{"formula": "HfSiO4", "sg": "I41/amd", "case": "vacancy of O next to a vacancy of Si, charge -3, spin 1/2, about Cs symmetry, nucleus: Si with 4 O at 1.62 Å, 3.64 Å from the atom with the most spin", "xc": "DD-PBE0 on HSE06 geometries", "Voronoi spin population of the atom [electrons]": 0.004}